Calculated properties

With DD-RSH-CAM, we obtain for an interstitial H atom in t-ZrO2 a d_min(H–O), q = +1 of 0.99 Å and a d_min(H–Zr), q = -1 of 2.06 Å.
Calculations on a slab model of the orthorhombic Pca21 ZrO2 (001) surface (free-standing, 6 cation layers) (polar axis along c, 1×2 supercell (53 Å²) with 2 OH⁻ adsorbed on the positive surface and 2 H⁺ on the negative surface, 2 Al substituting for Zr and 1 oxygen vacancy, dopants in the outermost cation layer of the positive polar surface) with one-shot HSE06 on r2SCAN+rVV10 orbitals and geometries (remark: the same calculation in r2SCAN+rVV10 missed its lab check; includes a lasting rearrangement of the host; the doped film is only metastable with the dopants in the middle) yield a segregation energy E_seg relative to the slab centre (negative = favourable) of -0.684 eV per Al.